- clean TiN(100), reaction AlMe2(OiPr) → C5H12AlO* + H* (by C-H scission, on the surface's metal atoms; AlMe2(OiPr) = isopropoxodimethylaluminium), 1.16 nm² supercell, gas pressure 10 Pa: transition-state theory on optB88-vdW//r2SCAN+rVV10 (remark: r2SCAN+rVV10 missed its lab check on sticking probabilities; assumes that the H is carried off) common logarithm of the net per-site reaction rate in s⁻¹ at 150 °C, competition from other reactions ignored -8.7, common logarithm of the net per-site reaction rate in s⁻¹ at 250 °C, competition from other reactions ignored -4.7, common logarithm of the net per-site reaction rate in s⁻¹ at 350 °C, competition from other reactions ignored -1.9, common logarithm of the net per-site reaction rate in s⁻¹ at 450 °C, competition from other reactions ignored 0.1
- gas-phase ion-pair dissociation e⁻ + SnCl3(NCO) → SnCl2(NCO)⁺ + Cl⁻ + e⁻: r2SCAN-D4//ωB97X-D3(BJ) (remark: not checked against measurements) thermochemical threshold at 0 K 8.64 eV
- near-interface N vacancy in SiO2/Si3N4, a-Si3N4 side, 2.4 Å from interface 2, site with 3 Si nearest neighbors: TASK (remark: one site in one model; the same calculation in HSE06 missed its lab check) effective correlation energy U for defect charge q = 0 0.42 eV
- nickel disilicide in #225, unsupported 4.97-nm-thick nanosheet with (111) faces, made, 48 atomic planes, both surfaces ending in Si 0.78 Å above the adjacent Ni plane as cut: r2SCAN g(E_F), electronic density of states per atom at the Fermi level 0.272 states/(eV atom)
- otherwise H-passivated (110) surface of Si, band of the Si-H stretch of SiH bonded to three Si (one mode per cell) at the reacting site after the step GeH3* → GeH* + H2(g) (at two bonded surface atoms (Si-GeH3 and Si-H)), 1.3 nm² supercell: PBEsol (remark: not checked against measurements; the product may have lower forms; rough, from few k-points) IR band intensity per simulation cell (sum over both field directions parallel to the surface) 40 km/mol
- am-In2O3, In atom (bonded to 6 O; 2.67 Å from the defect) at interstitial H (charge +1; as a hydroxyl; nearest metals In at 2.5 Å, In at 2.6 Å, In at 2.7 Å, In at 2.8 Å and In at 3.0 Å): r2SCAN (remark: not checked against measurements; a learned potential made the glass; without the cell's charged background, about 0.2 eV higher per unit of positive charge; with the core hole its sign may differ) initial-state In 1s core-level binding energy shift relative to the In average in the defect-free film -0.21 eV, initial-state In 1s core-level binding energy shift relative to the same atom in the defect-free structure 0.20 eV
- surface reaction SiClOC(CH3)(CHC(CH3)(O))(ads) → SiOC(CH3)(CHC(CH3)(O))(ads) + Cl(ads) on CsCl-type RuSi(110) with Ru/Si termination: optB88-vdW//rev-vdW-DF2 (remark: not checked against measurements) ΔE_r (each adsorbed species calculated separately) 0.89 eV
- unsupported 6-cation-layer (010) slab cleaved from ferroelectric o-Hf0.5Zr0.5O2 (Pca21), polarization along c, alternating Hf/Zr cation planes, biaxially strained by -1.5%, bare surfaces: LDA on r2SCAN+rVV10 geometries (remark: not checked against measurements) surface formation energy (mean of both faces, relative to the equally strained crystal) 2.1 J/m², ΔE vs. unstrained bulk m-phase (P21/c) 605.3 meV per cation, ΔE_bulk of the parent crystal at the same strain vs. the strain-free m-phase (P21/c) 39.6 meV per cation, absolute difference in E_vac between the top and bottom surfaces 0.00 eV
- beta-gallium oxide, platinum on the gallium site (Pt_Ga), minimum-energy configuration at every charge state: HSE06 (remark: the supercell may bias an open shell's anisotropy; not checked against measurements) CTL (0/-1) referenced to the valence band edge, cell volume changed hydrostatically by -1.5% 4.138 eV, CTL (0/-1) referenced to the valence band edge, cell volume changed hydrostatically by +1.5% 4.030 eV, (0/-1) charge transition level above the VBM at -2% biaxial strain in the (001) plane 4.165 eV, (0/-1) charge transition level above the VBM at +2% biaxial strain in the (001) plane 3.856 eV, defect level E(0/-1) − E_v, uniaxially stressed along [100] to -1% strain 4.077 eV, defect level E(0/-1) − E_v, uniaxially stressed along [100] to +1% strain 4.087 eV
- OsSi in Pm-3m, 0.2 at.% excess Si: RPBE + dilute-defect thermodynamics (remark: the same calculation in r2SCAN missed its lab check on diffusion in compounds; a lower path may exist) total effective activation energy for diffusion by vacancy pairs (divacancies) at 300 °C, formation plus migration 4.41 eV, effective activation energy for diffusion via the Os interstitial at 300 °C (formation + migration) 9.51 eV
- CaRu2As2 in I4/mmm, r2SCAN structure: LAK + Boltzmann transport with a constant mean free path (remark: not checked against measurements) orbital magnetoresistance with the field perpendicular to the current (three-axis average, field × mean free path = 100 T nm) 0.38 %, orbital magnetoresistance with the field perpendicular to the current (three-axis average, field × mean free path = 1000 T nm) 15 %, longitudinal orbital MR (three-axis average, field × mean free path = 100 T nm) 0.14 %, longitudinal orbital MR (three-axis average, field × mean free path = 1000 T nm) 5.2 %
- the gas-phase dissociative ionization e⁻ + BCl3(AsH3) → BCl3⁺ + AsH3 + 2 e⁻: ωB97M-V//ωB97X-D3(BJ) (remark: not checked against measurements) thermochemical threshold at 0 K 11.33 eV
- substrate-free HfO2 film 6 cation layers thick, cut parallel to the (-111) plane of the monoclinic P21/c crystal, no surface passivation, Lu incorporated on Hf sites of the uppermost cation layer, 2 per 44 Å² cell along with 1 oxygen vacancy: r2SCAN+rVV10 (remark: this method missed its lab check) segregation energy from the film's middle (negative if favorable) -0.997 eV per Lu
- gaseous BH2(SiMe3), name: (trimethylsilyl)borane: ωB97M-V without VV10//ωB97X-D3(BJ) (remark: not checked against measurements) average static electronic dipole polarizability 12.1 Å^3
- a-SiO2 with an OH site density of 4.1 sites/nm², MoF6 adsorbed on a full inhibitor layer of bis(dimethylamino)dimethylsilane (bound by SiMe2(NMe2)2 + H* → SiC4H12N* + C2H7N; 2.1 per nm²), 1.45 nm² supercell, gas pressure 10 Pa: transition-state theory on optB88-vdW//r2SCAN+rVV10 (remark: not checked against measurements; one patch of a glass that a learned potential made; the slab has a lower form; with estimated vibrations) log10 of the equilibrium fractional coverage of the molecular (non-dissociated) precursor state at 400 °C, ignoring its reactions -6.1
- gas-phase ion-pair formation e⁻ + Pd(allyl)F → Pd(allyl)⁺ + F⁻ + e⁻: CCSD(T)//ωB97X-D3(BJ) (remark: not checked against measurements) thermochemical threshold at 0 K 7.53 eV
- He + Ca system (two neutral atoms in free space), unrestricted formalism, lowest electronic state obtained: scalar-relativistic r2SCAN net number of unpaired spins at a separation of 1.2 Å 0.00, net number of unpaired spins at a separation of 1.3 Å 0.00, net number of unpaired spins at a separation of 1.4 Å 0.00, net number of unpaired spins at a separation of 1.5 Å 0.00, net number of unpaired spins at a separation of 1.6 Å 0.00, net number of unpaired spins at a separation of 1.8 Å 0.00
- short-circuited Pt/PbTiO3/Pt heterostructure (tetragonal P4mm film, all layers (001)-oriented), 17 cation planes thick, ending in PbO, fcc Pt strained to fit the film, single domain, with Ba in place of all the outermost cations at its top interface, polarized toward the top interface: r2SCAN+rVV10 (remark: the same calculation in HSE06 missed its lab check; carriers spilled into the film in r2SCAN+rVV10, so barriers and fields reflect a pinned band edge, not the interface) n-type SBH (polarization away from the interface) 1.17 eV, electron Schottky barrier height with polarization pointing toward the interface -0.07 eV, p-type Schottky barrier with polarisation pointing away from the interface 0.82 eV, depth of the valence-band maximum below the electrode Fermi level (P toward the interface) 2.06 eV
- amorphous Si3N4 with 4.3 NH2 and 4.3 NH per nm², MoCl5 adsorbed on a full inhibitor layer of butanoic acid (bound by nPrCOOH + NH2* → C4H7O2* + NH3; 4.3 per nm²), 1.16 nm² cell, gas at 10 Pa: transition-state theory on optB88-vdW//r2SCAN+rVV10 (remark: not checked against measurements; its electronic state is in doubt; one patch of a glass that a learned potential made; the slab has a lower form; with estimated vibrations) log10 of the equilibrium fractional coverage of the molecular (non-dissociated) precursor state at 400 °C, ignoring its reactions -7.2
- amorphous In-Ga-Zn-O (In:Ga:Zn = 2:1:2), metal with a share of the trapped electrons at interstitial H (charge -1; with two electrons trapped on metals): r2SCAN ΔSCF (remark: not checked against measurements; a learned potential made the glass; most sites may ionize in a larger cell; some sites aren't minima in HSE06; most sites include a lasting rearrangement of the glass; most sites are probably less stable than at charge +1) dispersion (1 s.d.) of indium 3d core-level shifts among the 19 such sites occupied by indium 0.24 eV
- CuAu-ordered Ga0.5Al0.5As in #115, titanium on the aluminum site (Ti_Al), alloy with ordered site occupancies: r2SCAN with HSE06 band edges (remark: this method missed its lab check on levels) no-phonon line energy for electron trapping by the defect in charge state +1 1.08 eV, Franck-Condon shift d_FC for capture of an electron by a center of charge +1 0.11 eV, ⟨ħω⟩ (e⁻ capture, initial q = +1) 29 meV, lower bound on the electron–phonon coupling strength (Huang–Rhys S) for electron capture at defect charge +1 3.9, classical CC-diagram barrier to nonradiative electron trapping by a defect of charge +1 2.07 eV, FWHM at 300 K of the luminescence from electron capture by a centre of charge +1 0.19 eV
- a-SiCN:H (39 at.% H, Si36N22C28H54), reaction Si-H + HF → Si-F + H2 of one molecule with one Si-H bond, at one 1.5 Å bond picked for a low product, with the attacked Si bonded to 1 H, 2 N and 1 C, and the leaving H to 1 Si: transition-state theory on r2SCAN+rVV10 (remark: not checked against measurements; the glass is a bond-switching model; no tunnelling or back reaction) base-10 logarithm of the ZPE-inclusive rate prefactor in s⁻¹ at 25 °C 13.2, log10 rate coefficient (s⁻¹, molecule already at the bond, 400 °C) 2.1, decadic logarithm of the rate in s⁻¹, normalised per bond, with the dissolved molecules in equilibrium with 1 bar of gas at 400 °C -1.3, base-10 logarithm of the ZPE-inclusive rate prefactor in s⁻¹ at 400 °C 12.5, log10 rate coefficient (s⁻¹, molecule already at the bond, 900 °C) 6.3, decadic logarithm of the rate in s⁻¹, normalised per bond, with the dissolved molecules in equilibrium with 1 bar of gas at 900 °C 1.9
- polar o-HfO2 with 9.38% of the cations replaced by Ni and 4.69% of the O sites left vacant as compensation, cell and ions relaxed to zero stress, single Hf29Ni3O61 SQS cell, single-domain state, 1 along the long axis, 3 along P measured from the fluorite phase: PBEsol (remark: not checked against measurements; the gap is narrow, which makes responses unsure) stiffness coefficient C11 337 GPa, stiffness coefficient C22 340 GPa, stiffness coefficient C33 344 GPa, stiffness coefficient C23 117 GPa, stiffness coefficient C13 112 GPa, stiffness coefficient C12 135 GPa
- reaction NiCp2* → Ni(cyclo[CCHCHCHCH])(Cp)* + H* on Ni/Si-terminated NiSi(111) precovered with 2.6 H per nm², 1.54 nm² surface supercell: harmonic transition-state theory on RPBE//rev-vdW-DF2 (remark: may be too fast, as any rise to the separated fragments isn't counted) log10(k_f/s⁻¹) at 200 °C 4.4, log10(k_f/s⁻¹) at 300 °C 6.1, log10(k_f/s⁻¹) at 400 °C 7.3
- Ga atom dissolved interstitially in amorphous TaN, relaxed from the largest voids, site-averaged: r2SCAN (remark: a learned potential made the glass) Bader effective charge of Ga at the easiest hop's saddle, positive for electron loss 0.40 e, volume of the Bader basin of Ga at the easiest hop's saddle 14.2 Å^3, Ga magnetic moment at the saddle point of the easiest hop 0.0 μB, first-neighbor distance of Ga at the saddle of the hop with the lowest activation energy 2.00 Å
- amorphous HfO2 with 6.7 OH per nm², reaction PH3 → PH2* + H*, 1.19 nm² cell, gas at 10 Pa: transition-state theory on HSE06-D3(BJ)//r2SCAN+rVV10 (remark: r2SCAN+rVV10 missed its lab check on sticking probabilities; a lower path may exist; one patch of a glass that a learned potential made; other bonds change too; with estimated vibrations) log10 of the surface reaction rate constant relative to the adsorbed state, k in s⁻¹, T = 250 °C -7.0
- Ge in Fd-3m, ordered alloy with Si on 1 of 8 Ge sites, neutral Ge7Si cell of symmetry P-43m, in shear on (111) along [11-2], other stresses relaxed: PBEsol Cauchy shear stress at 1.4% shear strain 0.59 GPa, Cauchy shear stress at 3.5% shear strain 1.43 GPa, Cauchy shear stress at 7% shear strain 2.65 GPa, Cauchy shear stress at 10.5% shear strain 3.56 GPa, Cauchy shear stress at 14% shear strain 4.24 GPa, Cauchy shear stress at 17.5% shear strain 4.73 GPa
- the second transition state in the aqueous cleavage of the Si-N bond of Si(OH)F2-NHSiH3 (a cluster model of silicon nitride) by H3PO4, 3 further explicit waters, etchant at 1 mol/L, associative path; at this point: H transfer: B3LYP-D4/C-PCM silicon–nitrogen separation along the bond to the leaving group 1.782 Å, imaginary frequency magnitude 528 cm^-1
- HCl on the bare GaAs(110) surface, coverage 0.74 per nm², reacted: split into Cl (on Ga) and H (on As), 1 Cl-H bond opened: ωB97M-V//r2SCAN+rVV10 (remark: the same calculation in r2SCAN+rVV10 missed its lab check; other products may be lower) adsorption energy with surface reaction, referenced to the gas-phase molecule (exothermic negative) -1.07 eV
- gaseous GaMe3(NH3), name: amminetrimethylgallium: PBE0-D3(BJ)//ωB97X-D3(BJ) (remark: not checked against measurements) vertical IE 8.58 eV, adiabatic IP 7.67 eV
- Ta2CrB2 in P4/mbm, r2SCAN structure: PBEsol resistivity–mean free path product for transport along a, constant-λ approximation 33.4 ×10⁻¹⁶ Ω m², c-axis ρ₀λ figure of merit in the constant-mean-free-path approximation 18.8 ×10⁻¹⁶ Ω m², ρλ (constant λ, from direction-averaged σ) 26.5 ×10⁻¹⁶ Ω m²
- O segregants at the asymmetric 52.2° Σ75 (3 -4 0)/(2 -11 10) grain boundary in fcc Ir, lowest arrangement found, 1.8 solute atoms per nm²: LAK + Landauer transport (remark: the same calculation in r2SCAN missed its lab check on pure metals' clean boundaries; the solute changed the boundary's structure) increase in resistance-area product over the clean boundary 0.070 fΩ m², area-specific resistance 0.685 fΩ m², mean electron reflectivity seen from the (3 -4 0) grain 58.0 %, mean electron reflectivity seen from the (2 -11 10) grain 57.3 %, Landauer conductance per unit area 0.8417 ×10¹⁵ S/m²